Simulation summary

magnesium nickel oxide (MgNi2O4) (space group I41/amd, #141) by r2SCAN+U -> elastic shear modulus 64 GPa, modulus of elasticity 171 GPa
magnesium beryllium telluride (MgBe7Te8) (space group Cmc21, #36) by r2SCAN+rVV10 with the gap of HSE06, with independent particles -> maximum principal long-wavelength index of refraction 2.59, Wemple–DiDomenico oscillator energy 6.1 eV
beryllium oxide (BeO) (space group P63mc, #186) by r²SCAN -> κph,a (300 K, r2SCAN BTE) 339.75 W/(m K), b-axis κl at T = 300 K obtained by solving the BTE with the r²SCAN functional 339.75 W/(m K), lattice thermal conductivity along [001] at 300 K obtained by solving the BTE with r2SCAN force constants 257.29 W/(m K), MFP below which phonons contribute 50% of κ_lat at 300 K (r²SCAN, BTE) 95.3 nm, lattice contribution to the thermal conductivity at 300 K (directional average, single isotope per element, r2SCAN + BTE) 318.42 W/(m K), four-phonon scattering rate of heat-carrying phonons normalized to their total rate at 300 K (Boltzmann equation, r2SCAN functional) 4.6 % [lab value: BeO (alpha, P63mc): thermal conductivity = 2.72 W/(cm K) (300 K); BeO (bromellite, P63mc): thermal conductivity = 370 W/(m K) (in the basal plane)]
TiVTc2 intermetallic (space group Fm-3m, #225), spin-orbit: if heavy by r2SCAN with the coupling to phonons -> linear specific heat coefficient γel (r2SCAN, incl. any SOC correction) 9.15 mJ/(mol K²)
potassium yttrium zirconium telluride (KYZr2Te6) (space group P-31m, #162) by r²SCAN -> V/N 39.2 Å^3/atom
iron cobalt silicide (FeCo2Si6) (space group I4/mmm, #139), (1 0 5) facet by r²SCAN -> surface energy σ 1.90 J/m2
PtCu3Be4 intermetallic (space group I4/mmm, #139) by r2SCAN, from the optical spectrum -> Drude plasma frequency 8.22 eV
GdFeNi4 intermetallic (space group Pmma, #51) by r²SCAN -> net spin moment 0.47 μ_B/atom [lab value: GdFeNi4 (P6/mmm): saturation moment per atom = 0.542 μB]
Al2TeO6 (space group P-31m) by r²SCAN -> formation enthalpy -2.29 eV atom⁻¹
(2 1 0)-oriented rocksalt LaN surface (space group Fm-3m, #225) by r²SCAN -> surface energy σ 0.87 J/m2
potassium zinc telluride (K2ZnTe2) (space group Ibam, #72) by r2SCAN+rVV10 -> net spin moment 0.00 μ_B/atom
SiSeS (space group Pna21, #33) by HISS -> theoretical Eg (HISS) 3.89 eV, theoretical HISS minimum direct gap minus fundamental gap 0.18 eV